At the RPBE//rev-vdW-DF2 level, the reaction Hf(N(CH3)2)(NH3)* → Hf(N(CH3)2)* + NH3* on Hf/N-terminated HfN(100) (remark: this method puts whole depositions too far uphill; the program warned about an electronic state) shows a ΔEr (each adsorbed species calculated separately) of 0.23 eV.

According to rev-vdW-DF2//r2SCAN+rVV10, the reaction MoCl5 → MoCl4* + Cl* at a full inhibitor layer of acetylacetone (enol) (bound by Hacac → C5H7O2* + ½ H2; 2.7 per nm²) on pristine Co(0001) (surface cell area 1.47 nm²) (remark: not checked against measurements; a product has no bond to the surface, and might desorb) has a ΔE_rxn (separated reactants → adsorbed products) of -1.13 eV.

According to r2SCAN+rVV10//rev-vdW-DF2, CH3C* → CH3* + C* on Co/Si-terminated CoSi(100) (remark: not checked against measurements; the surface itself rearranges; the slab's lower magnetic state isn't used) has a ΔEr (each adsorbed species calculated separately) of 0.97 eV.

According to rev-vdW-DF2, SiF3N(CH3)2(ads) → N(CH3)2(ads) + SiF3(ads) on PtSi(011) with Si termination, axes b < a < c (remark: not checked against measurements) has a ΔEr (each adsorbed species calculated separately) of -0.80 eV.

According to rev-vdW-DF2, cyclo[C(CH2CH3)(SiH2)CHCHCHCH]* → EtCp* + SiH2* on Si-terminated CoSi2(111) (remark: not checked against measurements) has a ΔEr (each adsorbed species calculated separately) of -0.39 eV.

According to rev-vdW-DF2, CH3C(CH)CH* → CH3CCH* + CH* on Mo(321) (remark: not checked against measurements) has a ΔEr (each adsorbed species calculated separately) of -0.48 eV.

At the rev-vdW-DF2 level, H elimination from adsorbed cyclo[CH(SiH3)CHCHCHCH] to adsorbed cyclo[CH(SiH2)CHCHCHCH] plus adsorbed H on the Si-terminated Mo3Si(110) surface (remark: not checked against measurements) shows a ΔEr (each adsorbed species calculated separately) of 0.16 eV.

According to optB88-vdW//rev-vdW-DF2, the dissociation of SiIOCH(CH2N(CH3)2)(CH3)* into dmap* and SiI* on the Ni-terminated δ-Ni2Si(100) surface (axes b < a < c) (dmap: 1-dimethylamino-2-propoxide) (remark: not checked against measurements; a bond is so stretched that an adsorbate may be little more than its pieces) has a ΔEr (each adsorbed species calculated separately) of 0.35 eV.

According to HSE06-D3(BJ)//r2SCAN+rVV10, the reaction Si-H* + SiH2I2 → Si-SiH2I* + HI on H/Si(100)-(2×1) at one H per dimer atom (surface cell area 1.18 nm²) (remark: not checked against measurements; other bonds change too) has a ΔE_rxn (separated reactants → adsorbed products) of -0.12 eV, an overall reaction energy, separated reactants to separated products of 0.19 eV and an energy of desorption of the volatile product of 0.31 eV.

According to optB88-vdW//rev-vdW-DF2, CH2CCHCCH2* → CH2CCHCCH* + H* on the Al-terminated θ-CuAl2(001) surface (remark: not checked against measurements) has a ΔEr (each adsorbed species calculated separately) of 0.63 eV.

At the rev-vdW-DF2 level, the reaction SiH2I* → SiH2* + I* on Si-terminated tetragonal MoSi2(112) (remark: not checked against measurements) shows a ΔEr (each adsorbed species calculated separately) of -0.49 eV.

According to r2SCAN+rVV10, the reaction PhNMe2 → C8H10N* + H* (by C-H scission; PhNMe2 = N,N-dimethylaniline) on pristine Cu(111) (surface cell area 0.88 nm²) (remark: not checked against measurements) has a ΔE, separated reactants → adsorbed products, annealed surface of -0.76 eV.

At the RPBE//rev-vdW-DF2 level, the reaction Si3H8* + Br* → SiH3SiH2SiH2* + HBr* on Si-terminated NbSi2(10-12) (remark: not checked against measurements) shows a ΔEr (each adsorbed species calculated separately) of 0.71 eV.

At the optB88-vdW//rev-vdW-DF2 level, the reaction CF3C(O)2CHC(CF3)O* → hfac* + O* on Ir(111) (hfac: hexafluoroacetylacetonate) (remark: not checked against measurements) shows a ΔEr (each adsorbed species calculated separately) of -0.14 eV.

At the optB88-vdW//rev-vdW-DF2 level, the reaction AlH(CH3)2Br* + ScBr2* → Al(CH3)2Br* + ScHBr2* on the Al/Sc-terminated Al3Sc(111) surface (remark: this method puts whole depositions too far uphill) shows a ΔEr (each adsorbed species calculated separately) of -0.13 eV.

According to rev-vdW-DF2, C2H2* decomposition to CHC* + H* over Mo/N-terminated β-Mo2N(001) (remark: not checked against measurements) has a ΔEr (each adsorbed species calculated separately) of -0.16 eV.

At the rev-vdW-DF2//r2SCAN+rVV10 level, the ligand transfer F* + Hhfac → hfac* + HF, which hands hfac to a top Zn atom (originally bonded to 5 F) on ZnF2(110) (1.65 nm² supercell) (remark: not checked against measurements; the product has a lower form) shows an overall reaction energy, separated reactants to separated products of 0.11 eV.

At the r2SCAN+rVV10 level, the reaction O-H* + Mo(NtBu)2(NMe2)2 → O-Mo(NtBu)2(NMe2)* + HNMe2 (Mo(NtBu)2(NMe2)2 = bis(tert-butylimido)bis(dimethylamido)molybdenum) at a full inhibitor layer of acetic acid (bound by AcOH + OH* → C2H3O2* + H2O; 3.4 per nm²), less one molecule per cell, on amorphous SiO2 surface bearing 4.1 OH groups per nm² (surface cell area 1.45 nm²) (remark: not checked against measurements; one patch of a glass that a learned potential made; the separated products may be too high; the slab has a lower form) shows an overall reaction energy, separated reactants to separated products of -0.83 eV.

According to r2SCAN+rVV10, the reaction [C3H9OSi]* + Hf(NMe2)4 → NMe2* + [C3H9OSi]Hf(NMe2)3* (Hf(NMe2)4 = tetrakis(dimethylamido)hafnium) at a full inhibitor layer of methoxytrimethylsilane (bound by SiMe3(OMe) → SiC4H11O* + ½ H2; 2.5 per nm²), less one molecule per cell, on pristine Ru(0001) (surface cell area 1.57 nm²) (remark: not checked against measurements) has a ΔE_rxn (separated reactants → adsorbed products) of -0.73 eV.

According to HSE06-D3(BJ)//r2SCAN+rVV10, the reaction NH2* + MeSH → SMe* + NH3 (MeSH = methanethiol) on a-Si3N4 slab terminated by NH2 (4.3 nm⁻²) and NH (4.3 nm⁻²) (surface cell area 1.16 nm²) (remark: not checked against measurements; its edge-sharing tetrahedra may be unusually reactive; one patch of a glass that a learned potential made; the slab has a lower form) has a ΔE_rxn (separated reactants → adsorbed products) of -0.75 eV, an overall reaction energy, separated reactants to separated products of -0.17 eV and an energy of desorption of the volatile product of 0.58 eV.

According to r2SCAN+rVV10//rev-vdW-DF2, the bond scission of adsorbed SiBr2N(CH3)2 that gives N(CH3)2* and SiBr2* on the Si-terminated (10-12) surface of TaSi2 (remark: not checked against measurements) has a ΔEr (each adsorbed species calculated separately) of 0.29 eV.

At the optB88-vdW//rev-vdW-DF2 level, CHCHC* → CCHC* + H* on Rh(111) already carrying 4.0 × 10¹⁴ C adatoms/cm² (supercell area of 1.01 nm²) (remark: not checked against measurements; the layer rearranges into a higher form than its reference, and a lower one may exist) shows a ΔEr (each adsorbed species calculated separately) of 0.37 eV.

At the r2SCAN+rVV10 level, the reaction Si-H + HF → Si-F + H2 of one molecule with one Si-H bond in hydrogenated amorphous silicon carbide (SiC:H) with 42% H (modelled as Si40C44H60) (at one 1.49 Å bond picked for a low transition state, with the attacked Si bonded to H at 1.49, C at 1.85, C at 1.93 and C at 1.97 Å, and the leaving H to 1 Si) (remark: this method missed its lab check on reaction energies; the glass is a bond-switching model) shows an E(reacted glass) + E(gas-phase by-product) − E(pristine glass) − E(gas-phase reactant) of -1.43 eV.

At the HSE06-D3(BJ)//r2SCAN+rVV10 level, the reaction O-H* + Hf(NO3)4 → O-Hf(NO3)3* + HNO3 on amorphous HfO2 surface bearing 6.7 OH groups per nm² (surface cell area 1.19 nm²) (remark: not checked against measurements; one patch of a glass that a learned potential made) shows a ΔE_rxn (separated reactants → adsorbed products) of -1.69 eV, an overall reaction energy, separated reactants to separated products of -1.43 eV and an energy of desorption of the volatile product of 0.26 eV.